First-principles data

Formula & Space group & Method & Lowest optical phonon frequency at Γ (imaginary shown as negative) [cm⁻¹] \\
\hline
orthorhombic MgCo₂O₃ & Cmc2₁ & CHGNet 0.3.0 (machine-learned potential) & 67.07 \\